Simulation summary

HISS predicts that a near-interface V_Si at the polar faces of 4H-SiC under nitrided SiO$_{2}$ (5.8 Å into the 4H-SiC from interface 1, the Si face, (0001), of 4H-SiC against nitrided SiO2, at a site bonded to 4 C) (remark: one site in one model; the defect moves or rebonds away from this site; includes a wider rearrangement of the stack; the same calculation in HSE06 missed its lab check) has a U_eff (q = +1) of 0.75 eV and a U_eff (q = 0) of -0.03 eV.